According to r2SCAN+rVV10, a 6-atom Cu cluster on the bare GaN(10-10) surface (most stable of the structures adsorbed flat) has a shortest Cu-Cu distance within the cluster of 2.34 Å, a shortest distance to a surface N atom of 1.88 Å, a net Bader charge on the cluster of 0.63 e, a net Hirshfeld spin moment on the cluster of 0.0 μB and an adhesion energy against the free cluster frozen in this shape (positive if bound) of 8.26 eV.
According to r2SCAN+rVV10, a supported Cu_5 cluster on Ru(0001) with a quarter-monolayer (2×2) adlayer of hcp-site O (most stable of the structures adsorbed flat) (remark: the slab's magnetism may be an artefact) has a shortest Cu-Cu distance within the cluster of 2.38 Å, a shortest distance to a surface O atom of 2.00 Å, a net Bader charge on the cluster of 0.91 e, a net Hirshfeld spin moment on the cluster of 0.0 μB and an adhesion energy against the free cluster frozen in this shape (positive if bound) of 8.99 eV.
At the r2SCAN+rVV10 level, a 5-atom Cu cluster on monolayer 1T-PtSe2 (lowest flat-lying form) (remark: the flat form isn't level) shows a shortest Cu-Cu distance within the cluster of 2.31 Å, a shortest distance to a surface Se atom of 2.31 Å, a net Bader charge on the cluster of 0.62 e, a net Hirshfeld spin moment on the cluster of 0.0 μB and an adhesion energy against the free cluster frozen in this shape (positive if bound) of 4.15 eV.
At the r2SCAN+rVV10 level, a 3-atom Cu cluster on bare bixbyite In2O3(111) (energetically best mounded or standing shape) shows a shortest Cu-Cu distance within the cluster of 2.28 Å, a shortest distance to a surface O atom of 1.84 Å, a net Bader charge on the cluster of 0.62 e, a net Hirshfeld spin moment on the cluster of 0.0 μB and an adhesion energy against the free cluster frozen in this shape (positive if bound) of 4.66 eV.